According to DFT (r2SCAN), vacancy-mediated Pt diffusion in titanium carbide in Fm3̄m, #225 (on C's site, paired with a vacancy of C) has a Bader charge of Pt in the lowest-energy configuration of -1.26 e, a local magnetic moment on Pt in the most stable configuration of 0.0 μ_B, a relaxation volume in the lowest-energy state of 17.7 Å³, a nearest platinum-titanium separation in the lowest-energy state of 2.27 Å and a nearest platinum-carbon separation in the lowest-energy state of 2.60 Å.
According to r²SCAN+rVV10, one Pt atom on free-standing pristine graphene, at 4% biaxial tension (where it lands) has a net Bader charge of Pt of 0.06 e, a Hirshfeld spin population of Pt, N↑ − N↓ of 0.00 μ_B, a total spin magnetic moment of 0 μ_B and a minimum Pt–C separation of 2.06 Å.
According to r²SCAN+rVV10, one Pt adatom on freestanding monolayer h-BN with a ring vacancy of six atoms (where it lands) has a net Bader charge of Pt of -0.21 e, a Hirshfeld spin population of Pt, N↑ − N↓ of 0.00 μ_B, a total spin magnetic moment of 0 μ_B and a minimum Pt–B separation of 1.93 Å.
At the r²SCAN+rVV10 level, free-standing monolayer 1H-MoS₂ with a 21.8°, S-S-bonded 5-7 tilt boundary and one adsorbed Pt atom (where it lands) shows a net Bader charge of Pt of -0.04 e, a Hirshfeld spin population of Pt, N↑ − N↓ of 0.00 μ_B, a total spin magnetic moment of 0 μ_B, a minimum Pt–S separation of 2.27 Å and a minimum Pt–Mo separation of 2.65 Å.
According to DFT (r2SCAN), Pt on Si's site in NiSi in Pnma has a Pt Bader charge of -0.83 e, a local magnetic moment on Pt of 0.0 μ_B, a defect relaxation volume of 4.3 Å³, a nearest Pt–Si separation of 2.47 Å and a nearest Pt–Ni separation of 2.50 Å.